PET-OMAD-S (machine-learned potential) predicts that MgAs₂ in I4₁22 has a minimum optical phonon frequency ω_min at the Γ point (imaginary modes negative) of 60.31 cm-1, a direction-averaged lattice contribution to the thermal conductivity at 300 K of 3.006 W/mK, a κ_lat ⊥ c at 300 K of 2.530 W/mK, a lattice thermal conductivity parallel to c (300 K) of 3.959 W/mK and a Tr(κL)/3 at 300 K with zero isotopic mass variance of 3.022 W/mK.
HISS gives ZrV4W in F-43m (at 3 GPa) a minimum optical phonon frequency ω_min at the Γ point (imaginary modes negative) of 165.2 cm-1.
r²SCAN predicts that Ca₅NbO₆ in C2/m has a minimum optical phonon frequency ω_min at the Γ point (imaginary modes negative) of 119.7 cm-1.
HSE gives SrNiGeZn₂ in Cmcm a minimum optical phonon frequency ω_min at the Γ point (imaginary modes negative) of 43.03 cm-1.